Computed values

Bi<sub>2</sub>CuTiO<sub>6</sub> (No. 14); DFT-r2SCAN; unsigned on-site spin magnetic moment (Cu, w/ SOC) 0.66 μ_B
C<sub>16</sub>H<sub>10</sub>Cl<sub>4</sub>O<sub>6</sub>Zn (No. 2); r2SCAN+rVV10; electron effective mass at 6° from [1−10] 3.4 mₑ; electron effective mass at 25° from the a axis 7.9 mₑ
NaScCr<sub>2</sub>O<sub>8</sub>·2H<sub>2</sub>O (No. 15); DFT-r2SCAN; ⟨V<sub>Bader</sub>⟩(Na) 9.1 Å³; ⟨V<sub>Bader</sub>⟩(Sc) 8.4 Å³; ⟨V<sub>Bader</sub>⟩(Cr) 7.1 Å³; ⟨V<sub>Bader</sub>⟩(O) 16.2 Å³; ⟨V<sub>Bader</sub>⟩(H) 1.6 Å³
Ba2ScZn3Sn4 (P-4m2); DFT-r2SCAN; per-atom electron population of the occupied Sn(5s) states 1.7; normalized first moment of the occupied Sn 5s projected density of states about E<sub>F</sub> -7.48 eV; per-atom electron population of the occupied Sn(5p) states 3.7; normalized first moment of the occupied Sn 5p projected density of states about E<sub>F</sub> -2.51 eV
RbTmP4O12 (P21/c); DFT-r2SCAN; ⟨V<sub>Bader</sub>⟩(Rb) 26.7 Å³; ⟨V<sub>Bader</sub>⟩(Tm) 11.8 Å³; ⟨V<sub>Bader</sub>⟩(P) 2.9 Å³; ⟨V<sub>Bader</sub>⟩(O) 15.3 Å³
YScS<sub>3</sub> (No. 62); r2SCAN shifted to the HSE06 gap; calculated offset of the absorption onset above the band gap 1.18 eV; energy at which direct absorption first reaches 10 per micrometre 3.00 eV; linear absorption coefficient (direct transitions, 589 nm) 0.68 per μm; theoretical maximum power conversion efficiency of a 0.5 μm thick solar cell from direct absorption 11.1 %
Sr<sub>3</sub>Nb<sub>4</sub>O<sub>12</sub> (No. 204); DFT-r2SCAN; ε<sub>2</sub>^inter(3 eV) 0.04; ε<sub>2</sub>^inter(5 eV) 4.6
rhodium orthovanadate (RhVO<sub>4</sub>) (No. 65); DFT-r2SCAN; μ<sub>0M</sub> 0.039 T; spin polarisation at the Fermi level 55 %
KTl2PuBr6 (P21/c); r2SCAN+U; E<sub>f</sub> -1.6 eV atom⁻¹
AgPd2Te4 (P2/m); r2SCAN+rVV10; ε<sub>2</sub>^inter(3 eV) 7.1; ε<sub>2</sub>^inter(5 eV) 5.9
Sr<sub>2</sub>CuSbS<sub>5</sub> (No. 36); DFT-r2SCAN; E<sub>g</sub> (r2SCAN, no SOC) 0.14 eV
ScNb<sub>2</sub>Si<sub>2</sub> (No. 127); DFT-r2SCAN; mean interband ε″ (800–2500 nm) 19
Fe<sub>4</sub>Co<sub>8</sub>GaGe<sub>3</sub> (No. 166); DFT-r2SCAN; total magnetic moment per atom 1.4 Bohr magnetons per atom
Ba<sub>3</sub>GaO (No. 221); r2SCAN+rVV10; total magnetic moment per atom 0.1 Bohr magnetons per atom
LaZn<sub>3</sub>Ga (No. 107); DFT-r2SCAN; bulk modulus B<sub>0</sub> 78 GPa
Li2NiP2O7 (P21); r2SCAN+U; m<sub>h</sub> at 16° to [100] 2.8 mₑ; b-axis hole mass m<sub>h</sub>,b 8.2 mₑ; hole effective mass at 16° from the normal to the ab plane 19 mₑ